Computed values

KCO3 in R-3c by PBEsol => lowest optical phonon at the zone centre (negative if imaginary) 60.37 cm⁻¹
ZnCuPtSr in R3m, #160 by r2SCAN => lowest optical phonon at the zone centre (negative if imaginary) 68.59 cm⁻¹
BiSr2Sb2 in Immm, #71 by PBEsol => lowest optical phonon at the zone centre (negative if imaginary) 53.17 cm⁻¹
beta-vanadium pentoxide in P2_1/m, #11 by r2SCAN+D3(BJ) => lowest optical phonon at the zone centre (negative if imaginary) 97.56 cm⁻¹
CaGeN in P4/nmm, +3% uniaxial strain along [001], other dimensions held by r2SCAN => lowest optical phonon at the zone centre (negative if imaginary) 124.5 cm⁻¹
BaSrTe2 in R-3m by r2SCAN => lowest optical phonon at the zone centre (negative if imaginary) 78.21 cm⁻¹, mean electronic relative permittivity 5.343, long-wavelength refractive index (mean over directions) 2.312, birefringence (extraordinary less ordinary index) 0.006
GaRhRuZr in F-43m, #216 by BEEF-vdW => lowest optical phonon at the zone centre (negative if imaginary) 176.2 cm⁻¹
LaZn2Sb in P4/mmm by HSE06 => lowest optical phonon at the zone centre (negative if imaginary) 26.52 cm⁻¹